DFT results

monoclinic ZrO2 (P21/c), substitutional hafnium on the zirconium site next to substitutional nitrogen on the oxygen site, charge 0, spin 1/2, on the O site with 3 Zr at a mean 2.09 Å, about C1 symmetry, nucleus: Zr with 6 O at 2.04 to 2.27 Å and 1 N at 2.20 Å, 2.2 Å from the atom with the most spin / r²SCAN on HSE06 geometries (remark: this charge is never the stable one; the isotropic part is numerically unsure by about 3 MHz; the isotropic part lacks core polarization; in a test radical the isotropic part was over 25% off the all-electron value) / a_iso(⁹¹Zr) 10.9 MHz
ordered Hf0.5Zr0.5O2 (Pc), substitutional silicon on the hafnium site next to substitutional tungsten on the hafnium site, polar orthorhombic phase, Hf and Zr in alternate (001) planes, charge 0, spin 1, about C1 symmetry, nucleus: Zr with 7 O at 2.06 to 2.26 Å, 3.35 Å from the atom with the most spin / hybrid DFT (HSE06) (remark: hardly checked against measurements for such a metal; the isotropic part is numerically unsure by about 3 MHz; the isotropic part lacks core polarization) / a_iso(⁹¹Zr) -8.64 MHz